Simulation summary

Formula	Space group	System	Method	Remark	Result
BaRuSbO6	P312	-	GGA-PBEsol	doubtful: the moment doesn't fit the electron count, so bands are partly filled on this k-mesh	density of states within about 0.4 eV of the Fermi level 0.287 states/eV per atom; spin polarisation near the Fermi level 64.48 %; largest spin moment on one atom 1.858 μB
pentamagnesium digallide	C2/c	substitutional Zn impurity at the Ga site (Zn_Ga), 1 in 8	r²SCAN	-	density of states within about 0.4 eV of the Fermi level 0.314 states/eV per atom
intermetallic Pt2Pd8Bi	P-1	-	GGA-PBEsol	-	density of states within about 0.4 eV of the Fermi level 1.222 states/eV per atom
intermetallic Fe2Co4InGa	P4/mmm	-	LDA	-	density of states within about 0.4 eV of the Fermi level 0.831 states/eV per atom; spin polarisation near the Fermi level -42.42 %; largest spin moment on one atom 2.759 μB
intermetallic V6PtNi	Pm-3	substitutional Co impurity at the Ni site (Co_Ni), 1 in 4	GGA-PBEsol	-	density of states within about 0.4 eV of the Fermi level 1.250 states/eV per atom
YV2Pd9	P4/mmm	-	OFR2	-	density of states within about 0.4 eV of the Fermi level 0.694 states/eV per atom; spin polarisation near the Fermi level 54.44 %; largest spin moment on one atom 1.148 μB
tantalum palladium telluride TaPd6Te	P4/mmm	neutral vacant Pd site (Va_Pd) (next to 8 Pd and 4 Te), 32-atom cell	HISS	-	density of states within about 0.4 eV of the Fermi level 0.315 states/eV per atom
Ti6CoIn2	P-62m	-	LDA	-	density of states within about 0.4 eV of the Fermi level 1.339 states/eV per atom